Computed values

beta-Si3N4 in P63/m, B on Si's site next to interstitial H, charge 0, C1 symmetry
functional: RPBE at r²SCAN's lattice
H-N bond distance at the defect site: 1.030 Å
H···N distance from the defect H atom to the nearest acceptor it points toward: 1.835 Å
average distance between the defect B atom and 3 neighboring N atoms: 1.505 Å